Calculated properties

We ran ωB97M-V/C-PCM//B3LYP-D4 on Si–Ge oxidation by H2O2(aq) in SiGe modeled as the SiHF2-GeH3 cluster (microsolvated by 3 additional H2O, c(etchant) = 1 mol/L, oxidation in multiple steps) (remark: this method missed its lab check) and found that its free energy of the pre-reaction complex with respect to the isolated reactants at 25 °C is 24.3 kJ/mol, its relative Gibbs energy of TS1 (Si-O bond forming and H transfer, 25 °C, separated reactants taken as zero) is 37.7 kJ/mol, its free energy of the adduct intermediate relative to the isolated reactants at 25 °C is 40.5 kJ/mol, its G_rel of TS2 (Ge–O formation, Si–Ge and O–O scission, H-transfer, 25 °C, zero at isolated reactants) is 67.7 kJ/mol and its relative Gibbs energy of the post-reaction complex (25 °C, separated reactants as zero) is -442.1 kJ/mol.

We ran PBE0-D3(BJ)/SMD//B3LYP-D4 on the rupture of the Si–O bond of the HSQ model compound SiH2(OH)–OSiH3 by the HF2⁻ anion in aqueous media (3 additional explicit H₂O, etchant at 1 mol L⁻¹, associative reaction path) (remark: this method missed its lab check) and found that its free energy of the pre-reaction complex with respect to the isolated reactants at 25 °C is 19.9 kJ/mol, its Gibbs free energy of the first transition state (Si-F bond formation) relative to the separated reactants at 25 °C is 45.1 kJ/mol, its free energy of the adduct intermediate relative to the isolated reactants at 25 °C is 28.8 kJ/mol and its relative Gibbs energy of the post-reaction complex (25 °C, separated reactants as zero) is 10.9 kJ/mol.